Simulation summary

Compound; Symmetry; Method; Remark; Heat of formation [eV atom⁻¹]
BiSb; No. 225; rSCAN; doubtful: it includes the strain energy of another functional's geometry; 0.1
AlGaN2; No. 12; PET-OMat-S+D3(BJ) (machine-learned potential); -; -0.9
Nb2LiCsSe6; No. 155; PET-MAD-S 1.6 (machine-learned potential); -; -0.8
Hg2SSe; P3m1; r2SCAN meta-GGA; doubtful: it includes the strain energy of another functional's geometry; -0.2
MgIn2H8; P-3m1; r²SCAN+rVV10; doubtful: it includes the strain energy of another functional's geometry; 0.1
NbTa2TiN4; No. 10; DFT (PBEsol); -; -1.3
Ag2Bi2SO3; Imm2; MACE-MPA-0+D3(BJ) (machine-learned potential); -; -0.7
NbSiC2; No. 115; MACE-MPA-0 (machine-learned potential); -; 0.1